Formula & Space group & Case & Functional & Specific surface energy [J m⁻²] \\
\hline
thulium nitrate(1 0 1) slab & P2₁/c, #14 & terminated by O (out of NO₃) over O (out of NO), half a plane of O, N (out of NO), TmO, NO₂ (out of NO₃) and NO₂ & r2SCAN+rVV10 & 0.3 \\
L12 TiPd₃(1 1 0) slab & - & terminated by half a plane of Pd over TiPd & r2SCAN meta-GGA & 2.1 \\
HgSn₃SbP(1 0 0) slab & P2₁/m, #11 & terminated by Sn over Hg & r2SCAN+rVV10 & 0.5 \\
HoZn₂(0 1 1) slab & Imma, #74 & terminated by HoZn over Zn & r2SCAN meta-GGA & 1.1 \\
NiSnF₆(01-12) slab & R-3, #148 & terminated by half a plane of F over 2 F and NiSn & r2SCAN+U & 0.5 \\
NaYbS₂(10-11) slab & R-3m, #166 & terminated by half a plane of S over half a plane of Yb, half a plane of S and Na & r2SCAN meta-GGA & 0.8 \\
Mg3NF3 & Pm-3m & (110) surface, ending in half a plane of Mg2F2 over MgNF & r2SCAN meta-GGA & 1.4 \\
Dy2O2(CN2) & P-3m1 & (01-11) surface, ending in O over N & r2SCAN meta-GGA & 0.8 \\
YAl₃C₃(10-10) slab & P6₃/mmc, #194 & terminated by Al₂C (out of Al₃C₃) over AlC₂ (out of Al₃C₃) and 2 Y & r2SCAN meta-GGA & 1.8 \\
Ca₂P₂S₆(1 0 0) slab & P2₁/c, #14 & terminated by S over S and Ca & r2SCAN meta-GGA & 0.3 \\
NiSbS & P213 & (210) surface, ending in 2 S over Ni & r2SCAN meta-GGA & 0.7 \\
Ba₂PdAs₂(2 0 -1) slab & C2/m, #12 & terminated by As over Ba & r2SCAN+rVV10 & 0.6 \\
CuInSe2 & P-4m2 & (100) surface, ending in half a plane of CuSe over InSe & r2SCAN+rVV10 & 0.7 \\
Zr₂Sb(0 0 1) slab & I4/mmm, #139 & terminated by Zr over Sb & r2SCAN meta-GGA & 1.3 \\
CoV₂S₄(2 0 -1) slab & C2/m, #12 & terminated by S over VS & r2SCAN meta-GGA & 0.5 \\
Sb2Te2S & R-3m & (0001) surface, ending in Te over Sb & r2SCAN+rVV10 & 0.2 \\